DFT results

Calculations on a neutral O interstitial in SmC3O6H3 (R3m) (26-atom cell) with GGA-PBEsol yield a largest shift of a host atom of 0.828 Å.